Simulation summary

Formula & Space group & System & Functional & Remark & Result & measured \\
\hline
AuNiPtTa & I-4m2 & cell parameters taken from TaIrPtNi & DFT (LDA) & - & theoretical VBM–CBM gap 0.00 eV & - \\
W2Co & Fmmm & - & PET-OMAD-S (machine-learned potential) & - & bulk modulus B$_{0}$ 295 GPa & - \\
Al$_{4}$GaN$_{2}$P$_{3}$ & I-4m2 & under biaxial strain of -1.2% in the (001) plane & DFT (PBEsol) & without LO-TO splitting & ω$_{max}$(Γ) 591 cm^-1 & - \\
GaSbOS$_{2}$ & P4/nmm & - & r²SCAN+rVV10 & - & average DOS within approximately ±0.2 eV of the Fermi level 0.147 states/eV per atom & - \\
LiYPdGe & F-43m & - & PBEsol on HSE06 bands+SOC & - & electron mobility averaged over all directions at room temperature 116.0 cm² V⁻¹ s⁻¹; 300 K hole mobility μ$_{p}$, avg. over crystal directions 327.1 cm² V⁻¹ s⁻¹ & - \\
C$_{4}$Nb$_{3}$Zr & I4/mmm & - & SevenNet-l3i5 (machine-learned potential) & - & bulk modulus B$_{0}$ 271 GPa & - \\
ClIK & Cm & - & DFT (r2SCAN) & without LO-TO splitting & ω$_{max}$(Γ) 279 cm^-1 & - \\
half-Heusler titanium cobalt antimonide & - & -3% uniaxial deformation along [110] & DFT (r2SCAN) & - & frequency of the lowest Γ-point optical mode (negative values denote imaginary frequencies) 233.0 cm^-1; mean phonon thermal conductivity κ$_{ph}$ at a temperature of 300 K 26.28 W m-1 K-1; direction-averaged lattice contribution to the thermal conductivity at room temperature with every element isotopically pure 27.01 W m-1 K-1 & TiCoSb (half-Heusler, F-43m): thermal conductivity 25 W/(m K) (323 K, undoped) \\